Calculated properties

formula; system; theory; remark; mean tilt of the tails from the surface normal [degrees]
bare RuAl(110) surface; ordered monolayer of the alkyne C14H26 (R-C≡CH → RCC* + ½ H2, R = dodecyl), Γ = 5.32 molecules nm⁻², 2/cell; rev-vdW-DF2; "this kind of calculation missed its lab check; r2SCAN+rVV10's magnetism here may be an artefact; such tilts were far too large"; 27.5
Ta(110) (clean surface); ordered monolayer of the phosphonic acid C10H6F17O3P (R-PO(OH)2 → RPO3* + H2, R = 1H,1H,2H,2H-perfluorodecyl), Γ = 3.72 molecules nm⁻², 2/cell; rev-vdW-DF2; "this kind of calculation missed its lab check; such tilts were far too large"; 7
Au(111) (clean surface); ordered monolayer of the thiol C11H22S (R-SH → RS* + ½ H2, R = undec-10-enyl), Γ = 3.92 molecules nm⁻², 2/cell; rev-vdW-DF2; "this kind of calculation missed its lab check; without the metal adatoms that real thiolates bind; such tilts were far too large; without the herringbone reconstruction"; 46.5
bare β-Ga2O3(010); ordered monolayer of the alcohol C4H10O (R-OH → RO* + H*, R = butyl, H* on a surface anion), Γ = 2.91 molecules nm⁻², 2/cell; rev-vdW-DF2; "this kind of calculation missed its lab check; such tilts were far too large"; 66
Ag(111) (clean surface); ordered monolayer of the alkyne C10H18 (R-C≡CH → RCC* + ½ H2, R = octyl), Γ = 3.97 molecules nm⁻², 2/cell; rev-vdW-DF2; "this kind of calculation missed its lab check; such tilts were far too large"; 48
bare tetragonal SrTiO3(001), TiO2-ended; ordered monolayer of the carboxylic acid C7H6O2 (R-COOH → RCOO* + H*, R = phenyl, H* on a surface anion), 4.95 molecules per nm², 3 per cell; rev-vdW-DF2; "this kind of calculation missed its lab check; such tilts were far too large"; 15.3
uncoated rutile-phase SnO2(110); ordered monolayer of the thiol C11H22S (R-SH → RS* + H*, R = undec-10-enyl, H* on a surface anion), Γ = 4.66 molecules nm⁻², 2/cell; rev-vdW-DF2; "this kind of calculation missed its lab check; sensitive to the slab's thickness; such tilts were far too large"; 29.5
bare AlN(10-10) surface; ordered monolayer of the carboxylic acid C13H26O2 (R-COOH → RCOO* + H*, R = dodecyl, H* on a surface anion), Γ = 2.59 molecules nm⁻², 2/cell; rev-vdW-DF2; "this kind of calculation missed its lab check; such tilts were far too large"; 62.5
bare WC(0001), ending in W; ordered monolayer of the phosphonic acid C6H7O3P (R-PO(OH)2 → RPO3H* + ½ H2, R = phenyl), Γ = 3.9 molecules nm⁻², 2/cell; rev-vdW-DF2; "this kind of calculation missed its lab check; such tilts were far too large"; 4
bare wurtzite ZnO(10-10); ordered monolayer of the thiol C11H25NS (R-SH → RS* + H*, R = 11-aminoundecyl, H* on a surface anion), 4.47 molecules per nm², 3 per cell; rev-vdW-DF2; "this kind of calculation missed its lab check; such tilts were far too large"; 39.7
bare Cu(100); ordered monolayer of the phosphonic acid C11H26NO3P (R-PO(OH)2 → RPO3H* + ½ H2, R = 11-aminoundecyl), 4.51 molecules per nm², 2 per cell; rev-vdW-DF2; "this kind of calculation missed its lab check; such tilts were far too large"; 38.5
Ru(0001) (clean surface); ordered monolayer of C6H6O (R-OH → RO* + ½ H2, R = phenyl), Γ = 4.54 molecules nm⁻², 2/cell; rev-vdW-DF2; "this kind of calculation missed its lab check; such tilts were far too large"; 38.5
bare Al(111); ordered monolayer of the phosphonic acid C4H11O3P (R-PO(OH)2 → RPO3H* + ½ H2, R = butyl), 4.15 molecules per nm², 2 per cell; rev-vdW-DF2; "this kind of calculation missed its lab check; such tilts were far too large"; 41.5
Re(0001) (clean surface); ordered monolayer of the amine C6H7N (R-NH2 → RNH2*, R = phenyl), Γ = 4.36 molecules nm⁻², 2/cell; rev-vdW-DF2; "this kind of calculation missed its lab check; such tilts were far too large; not every molecule is bonded to the surface"; 42
W(110) (clean surface); ordered monolayer of the phosphonic acid C6H7O3P (R-PO(OH)2 → RPO3H* + ½ H2, R = phenyl), Γ = 4.04 molecules nm⁻², 2/cell; rev-vdW-DF2; "this kind of calculation missed its lab check; such tilts were far too large; a ring has leant over, and binds through its carbons; a proton has passed between the heads, so the equation gives their average form"; 70
uncoated rutile-phase GeO2(110); ordered monolayer of the carboxylic acid C19H38O2 (R-COOH → RCOO* + H*, R = octadecyl, H* on a surface anion), Γ = 4.2 molecules nm⁻², 3/cell; rev-vdW-DF2; "this kind of calculation missed its lab check; sensitive to the slab's thickness; such tilts were far too large"; 43.7
uncoated rutile-phase TiO2(110); ordered monolayer of the amine C4H11N (R-NH2 → RNH2*, R = butyl), Γ = 5.23 molecules nm⁻², 2/cell; rev-vdW-DF2; "this kind of calculation missed its lab check; sensitive to the slab's thickness; such tilts were far too large; not every molecule is bonded to the surface"; 26.5
Pd(111) (clean surface); ordered monolayer of the thiol C12H26S (R-SH → RS* + ½ H2, R = dodecyl), Γ = 4.36 molecules nm⁻², 2/cell; rev-vdW-DF2; "this kind of calculation missed its lab check; r2SCAN+rVV10's magnetism here may be an artefact; such tilts were far too large"; 40
bare α-Al2O3(1-102); ordered monolayer of the amine C10H6F17N (R-NH2 → RNH2*, R = 1H,1H,2H,2H-perfluorodecyl), 2.74 molecules per nm², 2 per cell; rev-vdW-DF2; "this kind of calculation missed its lab check; such tilts were far too large"; 48.5
Ti(0001) (clean surface); ordered monolayer of the thiol C12H26S (R-SH → RS* + ½ H2, R = dodecyl), Γ = 5.39 molecules nm⁻², 2/cell; rev-vdW-DF2; "this kind of calculation missed its lab check; r2SCAN+rVV10's magnetism here may be an artefact; such tilts were far too large; without spin, though the layer may be magnetic"; 28.5
bare Ir(111); ordered monolayer of the amine C4H11N (R-NH2 → RNH2*, R = butyl), 4.49 molecules per nm², 2 per cell; rev-vdW-DF2; "this kind of calculation missed its lab check; such tilts were far too large"; 35.5